* initially bare TiN(100), with N replaced by 2 O at 8.4 per nm², recoil ejection of O from the surface, kick along the outward normal to the O atom, which has 3 O-Ti bonds to the surface and lies 0.21 Å below the highest atom, 0.71 nm² cell at 0 K: r2SCAN molecular dynamics (remark: not checked against measurements) estimated outward kinetic energy of the ejected O atom after a recoil of 11.51 eV 0.42 eV, estimated outward kinetic energy of the ejected O atom after a recoil of 13.14 eV 2.40 eV